Computed values

rhombohedral RbScSe₂ [#166]
functional: WC
computed minimum vertical band gap: 1.958 eV

Cs2NaRhF6 [Fm-3m]
functional: PBEsol
lowest zone-center optical phonon frequency (negative if imaginary): 72.43 cm-1
⟨ε_∞⟩: 2.623
isotropically averaged refractive index n(λ → ∞): 1.620
double refraction (n_e − n_o): 0.000

tetragonal CdGa₂Zr [#123]
functional: PBEsol+SOC
DOS near E_F (about ±0.2 eV): 0.305 states/eV per atom

trigonal HgPSb [#156]
functional: rVV10
lowest zone-center optical phonon frequency (negative if imaginary): 19.87 cm-1

GdNbO4 [P2/c]
functional: PBEsol+SOC
net spin moment: 1.16 μ_B/atom

tetragonal Ge₃Ti [#139]
functional: PBEsol
cell volume per atom: 16.5 Å3/atom

tetragonal ordered In₀.₈Al₀.₂P₀.₈As₀.₂ [#119]
functional: r²SCAN+rVV10
conduction-band effective mass: 0.10 m_e

orthorhombic Mo₄TaW [#65]
functional: r²SCAN
remark: without LO-TO splitting
highest optical phonon frequency at Γ: 284 cm-1